Formula; Space group; System; Method; Remark; Result
double perovskite Sr₂CaUO₆; -; -; r²SCAN+rVV10; -; "elastic shear modulus 52 GPa; modulus of elasticity 136 GPa"
tetragonal ordered CdSe₀.₅S₀.₅; P4̄m2; -; DFT-PBEsol; -; E_form -0.60 eV/atom
Na3InO3; P21/c; -; r²SCAN, quasi-harmonic to first order; -; "mean linear thermal expansion coefficient at room temperature from r2SCAN 19.4 ppm/K; Grüneisen γ (300 K, r²SCAN) 1.24; α_V B_T (300 K, r²SCAN) 2.94 MPa/K"
orthorhombic Tl₃AsSe₄; Pnma; -; r²SCAN+rVV10; -; computed VBM–CBM gap 0.94 eV
rhombohedral Y₂OBr₂; R3̄m; -; vdW-DF3-opt2; -; net magnetic moment μ 0.00 Bohr magnetons per atom
tetragonal thorium nitride bromide (ThNBr); P4/nmm; (001) face; the study of adsorption in HSE06 (starting from r²SCAN+rVV10's structures); -; H adsorption energy (HSE06) 2.22 eV
zircon-type scandium orthoarsenate; -; neutral missing Sc atom (v_Sc), Sc-rich growth conditions; DFT-r2SCAN; -; formation enthalpy 16.12 eV
RbYBr4; C2/c; -; DD-r²SCANH with spin-orbit coupling; -; computed VBM–CBM gap 7.16 eV
triclinic Hg₈Cd₇NbTe₈Se₈; P1; -; r²SCAN+rVV10; -; B_0 43 GPa
monoclinic Nb₂O₂(Se₂O₅)(SeO₃)₂; Pc; (100) face; r²SCAN+rVV10; may be polar; surface formation energy 1.15 J m-2
triclinic Ag₈BiGa₇Se₈S₈; P1; -; r²SCANh; -; computed VBM–CBM gap 1.81 eV
orthorhombic Cd₁₁Zn₄NbTe₁₆; Fmm2; -; r²SCAN+rVV10; -; "mass density 5.75 g/cm³; E_hull (compound itself excluded from the hull) 79 meV per atom; cohesive energy per atom 2.57 eV/atom"
orthorhombic Ca₅Sb₂Te₂; Cmce; -; DFT-HSE06; -; computed min. direct gap 1.31 eV
trigonal Cr₂Rh₄C; P3̄m1; -; DFT-r2SCAN; -; net magnetic moment μ 0.00 Bohr magnetons per atom
orthorhombic Fe₅Al₆; Immm; (123) face; DFT-r2SCAN; -; surface formation energy 1.68 J m-2
tetragonal Ti₃Pt₄Sb₄; I4̄2m; -; DFT-r2SCAN; -; E_form -0.88 eV/atom